First-principles data

* rhombohedral Mg2CoWO6 (R3), neutral vacant W site, 40-atom cell: HSE06 hybrid DFT mean radial shift ⟨Δr⟩ of the defect's first neighbours (negative if inward) 0.358 Å, maximum host-atom displacement Δr_max 0.481 Å
* trigonal InAl2P3 (P3m1), neutral vacant Al site (site 1 of 4), 48-atom cell: r2SCAN meta-GGA mean radial shift ⟨Δr⟩ of the defect's first neighbours (negative if inward) 0.036 Å, maximum host-atom displacement Δr_max 0.075 Å
* rhombohedral Na2AgTlF6 (R3), neutral antisite Tl on the Ag sublattice, 40-atom cell: HSE06 hybrid DFT mean radial shift ⟨Δr⟩ of the defect's first neighbours (negative if inward) 0.146 Å, maximum host-atom displacement Δr_max 0.239 Å
* tetragonal PbOsO3 (I4_1/amd), neutral vacant Os site, 40-atom cell: r2SCAN meta-GGA mean radial shift ⟨Δr⟩ of the defect's first neighbours (negative if inward) 0.214 Å, maximum host-atom displacement Δr_max 0.271 Å
* Ga4AlAsSb4 (Imm2), neutral As-on-Ga antisite (site 3 of 4), 50-atom cell: HSE06 hybrid DFT mean radial shift ⟨Δr⟩ of the defect's first neighbours (negative if inward) 0.114 Å, maximum host-atom displacement Δr_max 0.115 Å
* trigonal In2AlN2As (P3m1), neutral vacant In site (4-fold site), 24-atom cell: r2SCAN meta-GGA mean radial shift ⟨Δr⟩ of the defect's first neighbours (negative if inward) 0.183 Å, maximum host-atom displacement Δr_max 0.210 Å
* tetragonal NiAg2Zn5 (I4/mmm), neutral vacant Ni site, 32-atom cell: r2SCAN meta-GGA mean radial shift ⟨Δr⟩ of the defect's first neighbours (negative if inward) 0.003 Å, maximum host-atom displacement Δr_max 0.102 Å
* hP16-tungsten triboride, neutral vacant B site, 48-atom cell: r2SCAN meta-GGA mean radial shift ⟨Δr⟩ of the defect's first neighbours (negative if inward) 0.029 Å, maximum host-atom displacement Δr_max 0.123 Å